Calculated properties

Crystal, Symmetry, System, Functional, V/N [Å³/atom]
Rb2CaH2Cl2, P4/mmm, -, r²SCAN+rVV10, 28.4
KLaZr2O6, Amm2, -, PBE, 14.5
InScZnO4, R3m, -, PBEsol, 12.5
MnFeRh2, P4/mmm, -, PBEsol, 13.0
Ni2Cu3, I4/mmm, +3% uniaxial strain parallel to [110], PET-OMAD-S (machine-learned potential), 10.9
ZrWSe5, I4mm, at 1.5 GPa, GFN1-xTB (tight binding), 38.2
Ta3Si5, P4/mmm, at 10 gigapascals, PET-OMat-S (machine-learned potential), 14.4
BaCdF2Cl2, R-3m, -, PET-MAD-S 1.6+D3(BJ) (machine-learned potential), 24.1